Computed values

At the RPBE level, NiFeMn (Fmm2) shows a density of states within about 0.4 eV of the Fermi energy of 1.301 states/eV per atom and a maximum local spin moment of 2.175 μ_B.
At the DFT (PBEsol) level, Ge6SiO8 (P63mc) shows a heat of formation of -1.54 eV/atom.
According to DFT (PBEsol), CuCaOS (Cmcm) (remark: doubtful: it includes the strain energy of another functional's geometry) has a heat of formation of -1.42 eV/atom.
According to DFT (PBEsol), SnPt2 (P63/mmc) (at 10 gigapascals) has a volume per atom of 16.1 Å3/atom.